{"compound": "BaNbS3", "space_group": "P6_3/mmc, No. 194", "system": "(11-20)-oriented surface", "method": "r2SCAN+rVV10", "E_vac − EF [eV]": 4.24}